Relaxed structures from a DFT study of Ba on Zn's site in MgZn3Se4 (P-43m)

They can include metastable forms and reference structures, such as a clean host or a free molecule. Learned potentials proposed many of the starting structures, and made any amorphous part.

A periodic cell (BaMg12Se48Zn35), relaxed in r2SCAN:
96
Lattice="5.7376 11.4751 5.7376 5.7376 5.7376 -11.4751 -5.7376 11.4751 -5.7376" pbc="T T T"
Zn -0.014 14.357 -14.336
Se 4.199 13.006 -12.973
Se 1.45 15.777 -12.947
Se 4.258 18.683 -12.937
Mg -0.016 11.485 -11.463
Zn 2.829 14.362 -11.472
Mg 5.721 17.211 -11.469
Mg 5.727 22.957 -11.472
Zn 2.949 20.105 -11.395
Mg -0.014 17.084 -11.332
Se 3.931 10.334 -10.349
Se 7.207 12.938 -10.002
Se 1.38 13.033 -10.011
Se 4.261 15.732 -10.003
Se 1.471 18.684 -10.012
Se 7.189 18.657 -9.992
Se 7.184 24.439 -10.008
Se -1.539 15.684 -9.903
Se 4.309 21.506 -9.939
Zn -2.841 11.495 -8.607
Zn 2.758 11.574 -8.63
Zn 5.727 14.328 -8.603
Zn 2.872 17.205 -8.61
Zn 8.591 17.19 -8.597
Zn 5.721 20.053 -8.604
Zn 2.874 22.973 -8.573
Zn 8.566 22.961 -8.603
Ba 5.549 8.64 -8.475
Zn -0.018 14.371 -8.549
Se 7.119 21.497 -7.26
Se 1.498 9.977 -7.213
Se -1.411 12.913 -7.211
Se 4.258 12.92 -7.204
Se 7.191 15.725 -7.198
Se 1.48 15.755 -7.188
Se 4.269 18.656 -7.199
Se 9.973 18.666 -7.188
Se 1.468 21.478 -7.203
Se 4.259 24.448 -7.177
Se 7.506 10.329 -6.921
Se 3.878 6.791 -6.803
Zn -2.809 14.325 -5.789
Zn 8.483 20.077 -5.83
Mg -0.042 5.734 -5.686
Mg 0.031 11.444 -5.738
Zn 2.86 14.333 -5.731
Zn 8.617 14.361 -5.721
Mg 0 17.214 -5.733
Mg 5.727 17.189 -5.722
Zn 2.879 20.071 -5.747
Zn 2.74 8.56 -5.6
Mg 5.759 11.582 -5.629
Se -4.077 12.738 -4.479
Se -1.441 9.978 -4.294
Se 4.262 9.993 -4.286
Se 1.464 12.935 -4.264
Se -1.468 15.744 -4.268
Se 4.249 15.729 -4.259
Se 1.483 18.67 -4.284
Se 7.198 18.666 -4.257
Se 4.273 21.471 -4.269
Se 7.223 13.021 -4.185
Se 9.992 15.772 -4.244
Se 1.357 7.185 -4.142
Zn 5.733 8.6 -2.865
Zn -2.814 11.426 -2.885
Zn 2.852 11.455 -2.868
Zn -0.007 14.337 -2.866
Zn 2.856 17.199 -2.861
Zn -2.755 17.312 -2.868
Zn 0.053 20.113 -2.909
Zn 5.724 20.068 -2.858
Zn 2.825 5.726 -2.823
Zn -0.05 8.648 -2.822
Zn 5.657 14.315 -2.821
Zn 8.457 17.083 -2.839
Se 4.262 7.206 -1.464
Se 1.459 10.013 -1.45
Se 1.453 15.738 -1.459
Se 4.262 18.662 -1.463
Se -1.39 18.775 -1.459
Se 1.51 21.464 -1.513
Se 1.438 4.243 -1.432
Se 4.218 12.905 -1.44
Se 7.08 15.663 -1.406
Mg -0.012 5.84 -0.088
Mg 0.002 22.878 -0.067
Zn 2.864 8.606 -0.002
Mg 5.732 11.463 0.007
Zn 2.833 14.33 0.021
Zn 8.566 14.331 0.031
Zn 2.864 20.07 -0.007
Se 4.26 10.004 1.466
Se 7.177 12.926 1.499
Se 4.224 15.728 1.499
Zn 5.701 14.332 2.891

A periodic cell (BaMg6Se24Zn17), relaxed in r2SCAN with forces of up to 0.23 eV/Å left:
48
Lattice="-5.7376 -5.7376 5.7376 -5.7376 5.7376 5.7376 -5.7376 0 -11.4751" pbc="T T T"
Se -7.454 1.184 -7.024
Zn -8.534 -2.939 -5.849
Mg -5.828 -0.135 -5.651
Zn -8.695 2.82 -5.745
Se -9.69 -4.725 -4.683
Se -10.055 1.437 -4.254
Se -4.283 1.409 -4.316
Se -7.324 -1.552 -4.183
Zn -2.915 -0.043 -2.875
Zn -11.475 2.879 -2.914
Ba -11.109 -2.858 -2.813
Zn -5.789 -2.857 -2.781
Zn -8.539 0.126 -2.832
Se -12.898 1.435 -1.583
Se -7.303 -4.288 -1.476
Se -7.138 1.579 -1.467
Se -10.042 4.269 -1.481
Se -4.322 -1.451 -1.434
Se -9.623 -1.023 -0.997
Mg -5.821 -0.01 0.009
Zn -8.639 2.878 -0.002
Zn -8.521 -2.863 0.139
Mg -11.541 0.131 0.117
Se -12.883 -1.597 1.399
Se -4.3 1.421 1.43
Se -1.52 -1.486 1.464
Se -7.239 4.274 1.453
Se -7.164 -1.463 1.6
Se -10.045 1.573 1.551
Zn -11.4 -2.883 2.818
Zn -14.261 -0.172 2.821
Zn -5.758 2.83 2.778
Zn -5.774 -2.925 2.943
Zn -3.001 -0.103 2.86
Zn -8.644 0.034 2.873
Se -10.058 -1.433 4.222
Se -7.247 1.53 4.228
Se -4.285 4.176 4.162
Se -7.281 -4.312 4.277
Se -4.334 -1.548 4.328
Mg -5.812 5.582 5.601
Zn -8.712 -2.874 5.676
Mg -11.53 0.002 5.717
Mg -5.804 0.052 5.67
Zn -8.655 2.864 5.74
Se -7.423 -1.321 7.002
Se -10.096 1.494 7.189
Zn -8.698 0.024 8.555

A periodic cell (BaMg6Se24Zn17, charge +1, net moment 1 μB), relaxed in HSE06 with forces of up to 0.11 eV/Å left:
48
Lattice="-5.7376 -5.7376 5.7376 -5.7376 5.7376 5.7376 -5.7376 0 -11.4751" pbc="T T T"
Se -7.313 1.305 -7.145
Zn -8.537 -2.901 -5.911
Zn -8.655 2.805 -5.801
Mg -5.861 -0.1 -5.671
Se -9.655 -4.795 -4.781
Se -10.045 1.449 -4.291
Se -4.303 1.417 -4.319
Se -7.352 -1.541 -4.199
Zn -2.908 -0.026 -2.883
Zn -8.518 0.196 -2.868
Zn -11.464 2.898 -2.937
Ba -10.768 -2.877 -2.803
Zn -5.789 -2.837 -2.796
Se -12.897 1.428 -1.601
Se -7.333 -4.26 -1.497
Se -10.065 4.283 -1.468
Se -4.32 -1.44 -1.449
Se -7.139 1.59 -1.448
Se -9.587 -0.929 -0.924
Mg -5.78 0.015 0.005
Zn -8.635 2.917 0.005
Zn -8.504 -2.876 0.186
Mg -11.597 0.179 0.156
Se -12.894 -1.589 1.4
Se -4.278 1.443 1.427
Se -7.224 4.299 1.446
Se -1.514 -1.48 1.454
Se -10.027 1.574 1.541
Se -7.15 -1.428 1.578
Zn -11.374 -2.857 2.844
Zn -14.27 -0.198 2.844
Zn -5.756 2.838 2.777
Zn -5.736 -2.929 2.914
Zn -2.947 -0.046 2.855
Zn -8.625 0.052 2.897
Se -7.271 -4.281 4.249
Se -7.229 1.535 4.244
Se -4.26 4.192 4.155
Se -4.323 -1.501 4.295
Se -10.029 -1.419 4.256
Mg -5.87 5.553 5.537
Zn -8.651 -2.851 5.713
Mg -11.538 0.023 5.696
Mg -5.815 0.033 5.681
Zn -8.659 2.869 5.733
Se -7.265 -1.43 7.106
Se -10.072 1.469 7.169
Zn -8.653 -0.021 8.504

A periodic cell (BaMg6Se24Zn17), relaxed in HSE06 with forces of up to 0.14 eV/Å left:
48
Lattice="-5.7376 -5.7376 5.7376 -5.7376 5.7376 5.7376 -5.7376 0 -11.4751" pbc="T T T"
Se -10.065 -1.552 -7.133
Se -7.464 1.125 -6.93
Zn -8.535 -2.923 -5.778
Zn -8.69 2.816 -5.691
Mg -5.74 -0.135 -5.634
Se -9.786 -4.576 -4.514
Se -7.247 -1.54 -4.183
Se -10.061 1.438 -4.209
Zn -2.872 -0.03 -2.872
Zn -11.481 2.887 -2.864
Zn -5.747 -2.863 -2.777
Ba -11.5 -2.78 -2.832
Zn -8.511 0.091 -2.838
Se -7.228 -4.299 -1.454
Se -12.9 1.435 -1.522
Se -7.115 1.553 -1.467
Se -10.003 4.272 -1.473
Se -4.284 -1.436 -1.435
Se -9.694 -1.147 -1.121
Mg -5.76 0.011 0.015
Zn -8.592 2.884 -0.014
Zn -8.5 -2.868 0.097
Mg -11.466 0.12 0.106
Se -9.981 -4.313 1.431
Se -12.892 -1.541 1.386
Se -7.194 4.301 1.434
Se -1.473 -1.467 1.47
Se -4.246 1.444 1.452
Se -9.996 1.573 1.53
Se -7.153 -1.436 1.557
Zn -11.423 -2.878 2.788
Zn -14.252 -0.112 2.847
Zn -5.726 2.879 2.778
Zn -5.791 -2.888 2.941
Zn -2.971 -0.121 2.88
Zn -8.603 0.045 2.868
Se -10.058 -1.433 4.176
Se -7.211 1.572 4.207
Se -4.226 4.205 4.186
Se -7.236 -4.317 4.299
Zn -8.709 -2.869 5.633
Mg -5.738 0.115 5.629
Mg -5.734 5.613 5.64
Mg -11.456 0.008 5.721
Zn -8.618 2.885 5.745
Se -7.506 -1.156 6.855
Se -10.094 1.549 7.196
Zn -8.697 0.087 8.563

A periodic cell (BaMg6Se24Zn17, charge +1, net moment 1 μB), relaxed in HSE06 with forces of up to 0.17 eV/Å left:
48
Lattice="-5.7376 -5.7376 5.7376 -5.7376 5.7376 5.7376 -5.7376 0 -11.4751" pbc="T T T"
Zn -8.633 -0.134 -8.57
Se -10.014 -1.574 -7.132
Se -7.378 1.151 -6.94
Mg -11.412 5.618 -5.783
Zn -8.517 -2.956 -5.716
Zn -8.632 2.788 -5.652
Mg -5.678 -0.135 -5.625
Se -9.853 -4.488 -4.391
Se -12.912 4.251 -4.261
Se -7.205 -1.542 -4.195
Se -10.028 1.409 -4.18
Ba -11.798 -2.637 -3.045
Zn -5.717 2.811 -2.935
Zn -5.744 -2.885 -2.777
Zn -8.5 0.014 -2.801
Zn -2.857 -0.037 -2.84
Zn -11.466 2.864 -2.846
Se -15.653 -1.543 -1.527
Se -12.888 1.401 -1.498
Se -9.986 4.244 -1.464
Se -7.212 -4.313 -1.437
Se -4.281 -1.444 -1.431
Se -7.123 1.5 -1.436
Se -9.784 -1.305 -1.217
Mg -5.722 0.008 0.046
Zn -8.582 2.865 -0.011
Zn -8.511 -2.898 0.09
Mg -11.427 0.051 0.102
Se -12.897 -1.532 1.429
Se -9.954 -4.32 1.475
Se -7.162 -1.437 1.54
Se -4.197 1.452 1.487
Se -9.998 1.551 1.51
Se -7.191 4.272 1.468
Zn -8.612 0.041 2.828
Zn -5.698 2.883 2.793
Zn -14.272 -0.094 2.878
Zn -5.811 -2.859 2.952
Se -10.076 -1.422 4.167
Se -7.236 1.559 4.216
Se -7.193 -4.324 4.33
Zn -8.75 -2.918 5.565
Mg -5.611 0.178 5.552
Mg -11.478 -0.008 5.741
Zn -8.618 2.918 5.757
Se -7.686 -0.918 6.614
Se -10.113 1.573 7.187
Zn -8.754 0.168 8.615

A periodic cell (BaMg6Se24Zn17, charge +2), relaxed in HSE06 with forces of up to 0.22 eV/Å left:
48
Lattice="-5.7376 -5.7376 5.7376 -5.7376 5.7376 5.7376 -5.7376 0 -11.4751" pbc="T T T"
Se -10.054 -1.596 -7.155
Se -7.582 0.912 -6.661
Zn -8.592 -2.945 -5.672
Zn -8.667 2.847 -5.554
Mg -5.599 -0.2 -5.516
Se -9.954 -4.397 -4.299
Se -12.883 4.289 -4.284
Se -7.263 -1.551 -4.147
Se -10.056 1.427 -4.131
Ba -12.247 -2.89 -2.917
Zn -2.821 -0.012 -2.872
Zn -5.73 2.805 -2.917
Zn -11.503 2.914 -2.804
Zn -8.576 -0.013 -2.745
Se -15.581 -1.538 -1.545
Se -4.254 -1.414 -1.47
Se -12.912 1.449 -1.456
Se -9.972 4.265 -1.461
Se -7.214 -4.292 -1.446
Se -9.983 -1.451 -1.396
Se -7.139 1.475 -1.437
Mg -17.082 -0.083 -0.073
Zn -8.569 -2.839 -0.003
Mg -11.393 0.036 0.046
Mg -5.662 0.043 0.037
Zn -8.552 2.878 -0.014
Se -7.177 -1.414 1.449
Se -9.942 -4.273 1.468
Se -12.885 -1.494 1.453
Se -9.986 1.547 1.475
Se -4.115 1.497 1.489
Se -7.156 4.286 1.452
Zn -8.584 0.05 2.796
Zn -5.666 2.897 2.797
Zn -5.845 -2.858 2.858
Zn -2.939 -0.203 2.873
Zn -14.291 -0.033 2.864
Zn -11.451 2.845 2.948
Se -10.056 -1.404 4.139
Se -7.21 1.573 4.184
Se -7.162 -4.309 4.304
Zn -8.69 -2.861 5.522
Mg -5.588 0.189 5.559
Mg -11.44 0.021 5.714
Zn -8.584 2.942 5.711
Se -7.622 -0.895 6.622
Se -10.071 1.604 7.151
Zn -8.699 0.212 8.583

A periodic cell (BaMg6Se24Zn17, charge +2), relaxed in HSE06:
48
Lattice="-5.7376 -5.7376 5.7376 -5.7376 5.7376 5.7376 -5.7376 0 -11.4751" pbc="T T T"
Se -7.534 0.771 -6.527
Zn -8.667 -2.962 -5.723
Mg -5.388 -0.172 -5.551
Zn -8.678 2.794 -5.476
Se -9.986 -4.357 -4.275
Se -7.312 -1.418 -4.305
Se -12.889 4.282 -4.286
Se -10.116 1.44 -4.105
Zn -2.784 -0.017 -2.863
Zn -5.735 2.823 -2.913
Ba -12.343 -2.938 -2.83
Zn -11.536 2.914 -2.785
Zn -8.621 0.029 -2.742
Se -7.214 -4.197 -1.536
Se -15.546 -1.579 -1.515
Se -4.243 -1.407 -1.475
Se -9.903 4.231 -1.506
Se -9.996 -1.452 -1.437
Se -7.112 1.449 -1.446
Se -12.947 1.456 -1.439
Mg -17.058 -0.097 -0.053
Zn -8.568 -2.796 -0.019
Mg -11.399 0.033 0.018
Zn -8.504 2.863 -0.025
Mg -5.639 0.038 0.061
Se -12.877 -1.49 1.435
Se -9.988 1.559 1.438
Se -7.13 4.295 1.436
Se -9.874 -4.227 1.509
Se -7.199 -1.389 1.453
Se -4.083 1.478 1.542
Zn -5.884 -2.867 2.84
Zn -14.284 -0.008 2.822
Zn -8.607 0.07 2.816
Zn -5.666 2.902 2.799
Zn -2.936 -0.273 2.921
Zn -11.397 2.893 2.903
Se -10.054 -1.408 4.166
Se -7.203 1.571 4.19
Se -7.149 -4.329 4.314
Se -4.386 -1.613 4.296
Zn -8.705 -2.906 5.521
Mg -5.597 0.184 5.567
Mg -11.485 0.065 5.669
Zn -8.588 2.922 5.715
Se -7.631 -0.923 6.642
Se -10.091 1.587 7.15
Zn -8.728 0.213 8.604

A periodic cell (BaMg6Se24Zn17, charge -2), relaxed in HSE06 with forces of up to 0.14 eV/Å left:
48
Lattice="-5.7376 -5.7376 5.7376 -5.7376 5.7376 5.7376 -5.7376 0 -11.4751" pbc="T T T"
Se -7.274 -1.489 -9.899
Zn -9.187 0.697 -7.867
Se -6.854 1.608 -7.346
Se -9.996 -1.753 -6.947
Zn -8.922 2.361 -6.085
Zn -8.467 -3.227 -5.789
Mg -5.824 -0.006 -5.788
Se -9.747 -4.771 -4.434
Se -7.27 -1.524 -4.252
Se -4.265 1.346 -4.256
Se -9.995 1.26 -4.025
Ba -10.965 -2.205 -3.487
Zn -5.748 2.831 -2.993
Zn -11.487 2.844 -2.927
Zn -5.769 -2.849 -2.826
Zn -2.886 -0.061 -2.818
Zn -8.409 0.033 -2.628
Se -12.804 1.266 -1.559
Se -4.312 -1.478 -1.416
Se -10.052 4.195 -1.42
Se -7.05 1.534 -1.343
Se -9.645 -1.242 -0.961
Zn -8.647 2.836 0.023
Mg -5.705 -0.042 0.118
Zn -8.467 -2.991 0.186
Mg -11.566 -0.117 0.177
Se -13.06 -1.751 1.363
Se -4.221 1.532 1.37
Se -7.248 4.326 1.395
Se -10.094 1.492 1.486
Se -7.116 -1.502 1.638
Zn -5.72 2.919 2.721
Zn -8.641 0.028 2.835
Zn -14.22 -0.285 2.92
Zn -5.717 -2.949 3.045
Se -10.102 -1.453 4.116
Se -7.301 1.629 4.093
Se -7.236 -4.368 4.345
Se -12.959 1.413 4.261
Mg -5.499 0.379 5.362
Zn -8.667 -2.801 5.597
Mg -11.446 -0.005 5.698
Mg -5.792 5.51 5.743
Zn -8.556 2.894 5.791
Se -7.551 -0.911 6.588
Se -10.114 1.551 7.166
Zn -8.696 0.056 8.493
Se -10.014 -1.455 9.876

A periodic cell (BaMg6Se24Zn17, charge -3, net moment 1 μB), relaxed in HSE06 with forces of up to 0.10 eV/Å left:
48
Lattice="-5.7376 -5.7376 5.7376 -5.7376 5.7376 5.7376 -5.7376 0 -11.4751" pbc="T T T"
Se -7.253 -1.484 -9.9
Zn -9.216 0.692 -7.915
Se -6.863 1.577 -7.425
Se -9.962 -1.791 -6.867
Zn -8.978 2.374 -6.117
Mg -5.872 -0.01 -5.819
Zn -8.455 -3.287 -5.729
Se -9.767 -4.792 -4.383
Se -7.272 -1.54 -4.232
Se -4.307 1.298 -4.243
Se -10.009 1.18 -3.986
Ba -10.95 -2.168 -3.466
Zn -5.767 2.832 -3.014
Zn -11.477 2.81 -2.943
Zn -5.771 -2.859 -2.821
Zn -2.888 -0.064 -2.812
Zn -8.441 0.001 -2.57
Se -12.808 1.253 -1.551
Se -7.227 -4.327 -1.468
Se -4.33 -1.462 -1.41
Se -10.061 4.198 -1.434
Se -7.053 1.537 -1.341
Se -9.63 -1.283 -0.886
Zn -8.646 2.857 0.003
Mg -5.694 -0.009 0.142
Mg -11.558 -0.116 0.199
Zn -8.451 -3.021 0.265
Se -13.083 -1.769 1.329
Se -4.204 1.604 1.315
Se -7.25 4.342 1.376
Se -10.077 1.519 1.474
Se -7.072 -1.482 1.676
Zn -5.709 2.942 2.705
Zn -8.619 0.061 2.823
Zn -14.19 -0.305 2.915
Zn -5.668 -2.927 3.079
Se -10.112 -1.422 4.064
Se -7.299 1.667 4.09
Se -7.224 -4.361 4.33
Mg -5.464 0.403 5.324
Zn -8.661 -2.752 5.539
Mg -11.434 0.001 5.683
Mg -5.777 5.512 5.731
Zn -8.547 2.932 5.78
Se -7.503 -0.901 6.553
Se -10.117 1.595 7.128
Zn -8.677 0.094 8.422
Se -10.018 -1.371 9.798

A periodic cell (BaMg6Se24Zn17, charge -1, net moment 1 μB), relaxed in HSE06:
48
Lattice="-5.7376 -5.7376 5.7376 -5.7376 5.7376 5.7376 -5.7376 0 -11.4751" pbc="T T T"
Se -7.323 -1.425 -9.867
Zn -9.149 0.419 -8.002
Se -7.081 1.485 -7.236
Se -10.017 -1.755 -6.936
Zn -8.423 -3.199 -5.793
Zn -8.604 2.739 -5.815
Mg -5.801 -0.065 -5.75
Se -9.698 -4.832 -4.531
Se -7.274 -1.543 -4.253
Se -4.244 1.358 -4.294
Se -9.985 1.383 -4.249
Ba -11.057 -2.411 -3.409
Zn -11.489 2.872 -2.991
Zn -5.759 -2.842 -2.815
Zn -2.879 -0.062 -2.837
Zn -8.481 0.083 -2.775
Se -12.797 1.295 -1.609
Se -7.215 -4.3 -1.461
Se -4.315 -1.458 -1.42
Se -7.102 1.53 -1.422
Se -10.049 4.19 -1.449
Se -9.644 -1.202 -1.049
Zn -8.618 2.859 0.009
Mg -11.488 -0.007 0.122
Mg -5.759 -0.025 0.064
Zn -8.468 -2.93 0.162
Se -12.912 -1.619 1.436
Se -4.255 1.496 1.375
Se -7.22 4.309 1.413
Se -10.05 1.534 1.5
Se -7.134 -1.47 1.633
Zn -5.735 2.86 2.739
Zn -11.413 -2.936 2.782
Zn -8.639 0.05 2.861
Zn -5.747 -2.937 3.015
Zn -14.235 -0.22 2.955
Se -10.084 -1.444 4.142
Se -7.316 1.645 4.158
Se -4.262 4.177 4.179
Se -7.229 -4.37 4.332
Mg -5.655 0.239 5.4
Zn -8.69 -2.843 5.599
Mg -11.447 -0.001 5.713
Mg -5.815 5.474 5.712
Zn -8.602 2.929 5.831
Se -7.555 -1.009 6.683
Se -10.109 1.531 7.207
Zn -8.72 0.019 8.543

A periodic cell (BaMg6Se24Zn17, charge +1, net moment 1 μB), relaxed in DD-RSH-CAM with forces of up to 0.13 eV/Å left:
48
Lattice="-5.7376 -5.7376 5.7376 -5.7376 5.7376 5.7376 -5.7376 0 -11.4751" pbc="T T T"
Se -7.289 1.313 -7.154
Zn -8.536 -2.899 -5.919
Zn -8.654 2.805 -5.808
Mg -5.867 -0.1 -5.673
Se -9.67 -4.796 -4.778
Se -10.051 1.442 -4.303
Se -4.317 1.405 -4.328
Se -7.353 -1.54 -4.205
Zn -2.91 -0.026 -2.885
Zn -8.515 0.204 -2.878
Zn -11.464 2.897 -2.938
Ba -10.744 -2.876 -2.801
Zn -5.792 -2.836 -2.793
Se -12.89 1.416 -1.594
Se -7.337 -4.267 -1.496
Se -10.079 4.289 -1.456
Se -4.328 -1.434 -1.442
Se -7.135 1.581 -1.437
Se -9.598 -0.929 -0.922
Mg -5.774 0.016 0.006
Zn -8.638 2.917 0.006
Zn -8.5 -2.887 0.196
Mg -11.6 0.181 0.159
Se -12.888 -1.584 1.389
Se -1.509 -1.473 1.448
Se -4.282 1.439 1.421
Se -7.218 4.306 1.437
Se -10.037 1.57 1.536
Se -7.144 -1.416 1.569
Zn -11.373 -2.859 2.846
Zn -14.27 -0.208 2.849
Zn -5.758 2.837 2.774
Zn -5.734 -2.928 2.913
Zn -2.944 -0.041 2.855
Zn -8.626 0.056 2.897
Se -4.269 4.199 4.162
Se -7.267 -4.286 4.252
Se -4.33 -1.487 4.303
Se -10.035 -1.409 4.266
Se -7.222 1.53 4.252
Mg -5.874 5.554 5.537
Zn -8.646 -2.85 5.717
Mg -11.543 0.026 5.693
Mg -5.817 0.031 5.684
Zn -8.661 2.869 5.734
Se -7.24 -1.439 7.116
Se -10.079 1.46 7.161
Zn -8.651 -0.025 8.504

A periodic cell (BaMg6Se24Zn17), relaxed in DD-RSH-CAM:
48
Lattice="-5.7376 -5.7376 5.7376 -5.7376 5.7376 5.7376 -5.7376 0 -11.4751" pbc="T T T"
Se -10.07 -1.544 -7.125
Se -7.462 1.115 -6.921
Zn -8.534 -2.922 -5.778
Zn -8.692 2.816 -5.69
Mg -5.74 -0.137 -5.634
Se -9.789 -4.585 -4.523
Se -7.241 -1.536 -4.188
Se -10.067 1.429 -4.216
Zn -2.872 -0.031 -2.873
Zn -11.481 2.887 -2.864
Zn -5.748 -2.863 -2.773
Ba -11.5 -2.78 -2.834
Zn -8.509 0.095 -2.839
Se -12.894 1.426 -1.514
Se -7.107 1.547 -1.458
Se -10.009 4.276 -1.466
Se -7.224 -4.305 -1.449
Se -4.289 -1.429 -1.428
Se -9.692 -1.136 -1.11
Mg -5.758 0.011 0.017
Zn -8.591 2.883 -0.014
Zn -8.498 -2.87 0.1
Mg -11.463 0.12 0.107
Se -9.987 -4.32 1.426
Se -12.887 -1.534 1.378
Se -4.251 1.437 1.447
Se -7.188 4.307 1.427
Se -1.467 -1.463 1.463
Se -10.002 1.569 1.526
Se -7.147 -1.427 1.551
Zn -11.423 -2.878 2.788
Zn -14.252 -0.112 2.849
Zn -5.725 2.88 2.776
Zn -5.791 -2.888 2.942
Zn -2.971 -0.122 2.878
Zn -8.603 0.049 2.868
Se -10.064 -1.424 4.183
Se -7.205 1.568 4.211
Se -4.231 4.21 4.192
Se -7.23 -4.325 4.304
Zn -8.711 -2.871 5.63
Mg -5.741 0.115 5.628
Mg -5.735 5.611 5.639
Mg -11.457 0.008 5.719
Zn -8.618 2.883 5.744
Se -7.508 -1.146 6.844
Se -10.101 1.543 7.187
Zn -8.699 0.093 8.564

A periodic cell (BaMg6Se24Zn17, charge +1, net moment 1 μB), relaxed in DD-RSH-CAM with forces of up to 0.17 eV/Å left:
48
Lattice="-5.7376 -5.7376 5.7376 -5.7376 5.7376 5.7376 -5.7376 0 -11.4751" pbc="T T T"
Zn -8.626 -0.14 -8.567
Se -9.914 4.189 -7.256
Se -10.019 -1.572 -7.124
Se -7.364 1.15 -6.935
Mg -11.405 5.611 -5.784
Zn -8.511 -2.955 -5.714
Mg -5.673 -0.132 -5.622
Zn -8.63 2.783 -5.641
Se -9.859 -4.492 -4.394
Se -12.902 4.254 -4.271
Se -7.198 -1.533 -4.202
Se -10.034 1.397 -4.18
Ba -11.823 -2.602 -3.05
Zn -5.719 2.813 -2.933
Zn -5.744 -2.88 -2.775
Zn -8.499 0.011 -2.798
Zn -2.853 -0.037 -2.842
Zn -11.465 2.865 -2.842
Se -12.879 1.389 -1.488
Se -9.992 4.248 -1.454
Se -7.207 -4.313 -1.435
Se -4.284 -1.435 -1.424
Se -7.116 1.494 -1.427
Se -9.81 -1.317 -1.232
Mg -5.718 0.01 0.045
Zn -8.579 2.863 -0.008
Zn -8.518 -2.897 0.084
Mg -11.421 0.045 0.099
Se -12.892 -1.517 1.424
Se -9.959 -4.322 1.474
Se -7.159 -1.429 1.525
Se -4.197 1.44 1.492
Se -10.006 1.548 1.504
Se -7.182 4.276 1.462
Zn -8.614 0.043 2.823
Zn -5.699 2.88 2.795
Zn -5.811 -2.857 2.947
Zn -14.272 -0.091 2.885
Se -10.077 -1.409 4.181
Se -7.23 1.545 4.225
Se -7.178 -4.336 4.334
Mg -5.599 0.181 5.55
Zn -8.759 -2.94 5.556
Mg -11.487 -0.006 5.739
Zn -8.617 2.918 5.754
Se -7.696 -0.899 6.591
Se -10.119 1.563 7.173
Zn -8.763 0.176 8.631

A periodic cell (BaMg6Se24Zn17, charge +2), relaxed in DD-RSH-CAM with forces of up to 0.12 eV/Å left:
48
Lattice="-5.7376 -5.7376 5.7376 -5.7376 5.7376 5.7376 -5.7376 0 -11.4751" pbc="T T T"
Se -10.052 -1.588 -7.149
Se -7.566 0.904 -6.656
Zn -8.588 -2.947 -5.668
Mg -5.581 -0.204 -5.51
Zn -8.665 2.861 -5.539
Se -9.979 -4.389 -4.293
Se -12.865 4.29 -4.302
Se -7.256 -1.537 -4.159
Se -10.058 1.414 -4.141
Ba -12.346 -2.879 -2.928
Zn -2.817 -0.009 -2.872
Zn -5.733 2.804 -2.91
Zn -11.499 2.916 -2.802
Zn -8.579 -0.02 -2.738
Se -15.572 -1.539 -1.539
Se -4.259 -1.404 -1.463
Se -9.975 4.27 -1.457
Se -7.209 -4.29 -1.441
Se -10.018 -1.466 -1.413
Se -12.901 1.44 -1.445
Se -7.134 1.465 -1.426
Mg -17.073 -0.087 -0.075
Zn -8.576 -2.837 -0.006
Mg -11.389 0.033 0.043
Mg -5.657 0.046 0.04
Zn -8.55 2.874 -0.013
Se -12.873 -1.473 1.45
Se -7.174 -1.401 1.437
Se -7.147 4.289 1.448
Se -9.945 -4.272 1.471
Se -9.994 1.544 1.465
Se -4.109 1.49 1.493
Zn -8.587 0.057 2.792
Zn -5.66 2.897 2.796
Zn -5.848 -2.856 2.851
Zn -2.933 -0.215 2.857
Zn -14.293 -0.023 2.869
Zn -11.446 2.844 2.951
Se -10.056 -1.39 4.157
Se -7.199 1.56 4.193
Se -7.141 -4.322 4.31
Zn -8.694 -2.885 5.512
Mg -5.58 0.189 5.555
Mg -11.453 0.023 5.717
Zn -8.58 2.943 5.706
Se -7.611 -0.895 6.616
Se -10.071 1.592 7.139
Zn -8.702 0.222 8.596

A periodic cell (BaMg6Se24Zn17, charge +2), relaxed in DD-RSH-CAM:
48
Lattice="-5.7376 -5.7376 5.7376 -5.7376 5.7376 5.7376 -5.7376 0 -11.4751" pbc="T T T"
Se -7.525 0.752 -6.506
Zn -8.68 -2.963 -5.711
Mg -5.359 -0.155 -5.557
Zn -8.685 2.786 -5.451
Se -10.016 -4.349 -4.26
Se -7.307 -1.384 -4.333
Se -12.881 4.287 -4.294
Se -10.14 1.421 -4.107
Zn -2.773 -0.024 -2.864
Zn -5.733 2.828 -2.905
Ba -12.384 -2.94 -2.827
Zn -11.541 2.917 -2.775
Zn -8.63 0.028 -2.735
Se -7.206 -4.196 -1.535
Se -15.541 -1.58 -1.501
Se -4.25 -1.399 -1.476
Se -9.899 4.234 -1.5
Se -10.025 -1.463 -1.449
Se -7.1 1.436 -1.437
Se -12.947 1.452 -1.419
Zn -8.571 -2.791 -0.028
Mg -17.047 -0.103 -0.043
Mg -11.399 0.026 0.014
Zn -8.498 2.857 -0.022
Mg -5.628 0.039 0.063
Se -12.87 -1.482 1.432
Se -7.193 -1.374 1.437
Se -10 1.554 1.427
Se -7.114 4.31 1.414
Se -9.866 -4.224 1.513
Se -4.077 1.465 1.545
Zn -5.886 -2.867 2.826
Zn -14.284 0 2.822
Zn -8.602 0.08 2.813
Zn -5.66 2.914 2.79
Zn -2.942 -0.296 2.926
Zn -11.403 2.906 2.891
Se -10.044 -1.396 4.184
Se -7.185 1.575 4.183
Se -7.12 -4.351 4.317
Se -4.406 -1.611 4.311
Zn -8.704 -2.94 5.507
Mg -5.611 0.188 5.559
Mg -11.484 0.075 5.659
Zn -8.581 2.924 5.703
Se -7.636 -0.932 6.638
Se -10.088 1.578 7.135
Zn -8.735 0.222 8.619
